formula	symmetry	theory	result
AlTiS3	P6_3/mmc, #194	r2SCAN+rVV10	calculated energy gap 0.0 eV
CuAuSe2	C2/m, #12	r2SCAN+rVV10	volume 20 Å³/atom